formula; space group; case; functional; remark; work function [eV]
TiAu4; I4/m; (101) surface, 16.9 Å film; DFT (r2SCAN); -; 5.1
NiFe; -; slab cut parallel to the (110) plane, thickness ≈ 10 Å, indexed as {110} in the underlying cubic cell, Mn substituted for the outermost Fe; HSE12s; -; 3.7
FeRhCu2 (100); I-4m2, no. 119; film thickness 5.5 Å; DFT (PBEsol); -; 4.8
Sc2AsTe (11-20); R-3m, no. 166; film thickness 13.8 Å; r²SCAN+rVV10; -; 3.6
Ti4CoSn; P4/mcc; (101) surface, 4.0 Å film; hybrid DFT (HSE06); -; 4.1
FeCoNi3 (001); Cmcm, no. 63; film thickness 5.2 Å; hybrid DFT (HSE06); doubtful: the run may have ended in a false, metastable or unconverged electronic or spin state; 4.4
Pd2Bi; P-62m; (10-10) surface, 13.3 Å film; r²SCAN+SOC; -; 4.4
Cs3Te2Se2 (110); P-1, no. 2; film thickness 13.1 Å; OFR2; -; 3.5
Hf4ZnInC2; P-6m2; (11-20) surface, 8.2 Å film; DFT (PBEsol); -; 3.3
HfTaS3Se; Pm, no. 6; free-standing 2D crystal, 3L; r²SCAN+D3(BJ); doubtful; 5.2
TiMnAl2; P4/mmm; (110) surface, 7.8 Å film; SOGGA; doubtful; 4.3
FePt2; P-62m; (10-10) surface, 12.7 Å film; r²SCAN+rVV10; -; 5.1
Au2Zn2In (100); I4/mmm, no. 139; film thickness 9.2 Å; r²SCAN+D3(BJ)+SOC; -; 4.3
Ba3Ga2; -; slab cut parallel to the (110) plane, with a thickness of about 12 Å; hybrid DFT (HSE06); -; 2.3
Rh3Pt7 (100); C2/m, no. 12; film thickness 20.6 Å; HISS; -; 4.9
AuHf (001); P4/nmm, no. 129; film thickness 12.5 Å; DFT-LDA; -; 3.6
Y2HfGa2; -; (100) film, about 14 Å thick (on the ordered crystal's own axes); optB88-vdW; -; 3.4
Ir3Al4; R-3m; (0001) surface, 6.7 Å film; r²SCAN+rVV10+SOC; -; 4.5
ZrTa2Nb3 (110); P4/mmm, no. 123; film thickness 9.3 Å; DFT (PBEsol); -; 4.6
Pd3Au2Al (010); Cmmm, no. 65; film thickness 6.2 Å; r²SCAN+SOC; -; 5.0
MgTi (101); P4/nmm, no. 129; film thickness 10.9 Å; DFT (PBEsol); -; 3.6
RuNi2Ga3 (110); P4/mmm, no. 123; film thickness 8.5 Å; r²SCAN+rVV10; -; 4.9
Pt2Cu; -; slab cut parallel to the (0001) plane, ~13 Å thick, outermost Pt replaced by Au; hybrid DFT (HSE06); doubtful; 4.9
Ba4SrAu5 (110); P4/mmm, no. 123; film thickness 11.0 Å; r²SCAN+rVV10; -; 2.5
MoCu (110); P4/mmm, no. 123; film thickness 9.0 Å; r²SCAN+SOC; -; 4.3
Sc4TiSb5; -; slab cut parallel to the (001) plane, ~14 Å thick ({100} of the parent cubic lattice); v2-sregTM; -; 4.2
TiVN (11-20); P3m1, no. 156; film thickness 7.2 Å; DFT (PBEsol); -; 3.4
Pt3Cu4Al (11-20); R3m, no. 160; film thickness 4.1 Å; DFT (r2SCAN); -; 4.8
Co3Pt2Ni4; -; slab cut parallel to the (100) plane, thickness ≈ 11 Å, indices referred to the ordered cell; DFT (PBEsol); -; 4.8
MgLaAgSi2; I-4m2; (100) surface, 8.5 Å film; TM; -; 3.7
Mg2Au9 (001); C2/m, no. 12; film thickness 18.7 Å; DFT (PBEsol); -; 4.9
ZrCuSi2 (100); P4/nmm, no. 129; film thickness 5.5 Å; DFT (r2SCAN); -; 4.3